[PBEsol on HSE06 geometries] orthorhombic HfO₂ [Pca2₁, #29], Ti at the Hf position, charge +1, spin 1/2, about C1 symmetry, nucleus: Ti with 7 O at 1.89 to 2.26 Å, part of the defect, 2.14 Å from the atom with the most spin (remark: a lower, rearranged state exists; the electron may be partly the host's own): net spin within the atom's Voronoi cell = -0.024 electrons
[PBEsol on HSE06 geometries] 4H-SiC, defect pair of Mg at the Si position and antisite Si on the C sublattice, 4H polytype, charge +3, spin 1/2, on the quasi-cubic site of C and the quasi-cubic site of Si, about Cs symmetry, nucleus: Si with 3 C at 1.86 to 1.89 Å, 3.25 Å from the atom with the most spin: net spin within the atom's Voronoi cell = 0.008 electrons